## the reaction Ru(dmpd)2* → Ru(CH3C(CH2)CHC(CH2)CH2)(dmpd)* + H* on Ru(10-15) precovered with 5.9 O per nm², 1.69 nm² cell, dmpd: 2,4-dimethylpentadienyl
optB88-vdW//rev-vdW-DF2 results
remark: the same calculation in rev-vdW-DF2 missed its lab check on clean surfaces' barriers; the layer rearranges into a higher form than its reference, and a lower one may exist; the search may have missed a lower arrangement of the layer
activation barrier relative to the adsorbed reactant: 0.61 eV
E_TS relative to the gas-phase reactant: -2.11 eV